r2SCAN gives SrCuIn3 intermetallic (I4mm) a lattice parameter a of 4.539 Å, a length of lattice vector c of 12.05 Å, a mass density of 6.630 g cm⁻³, a mean nearest-neighbour distance of 2.801 Å and a shortest interatomic distance of 2.589 Å.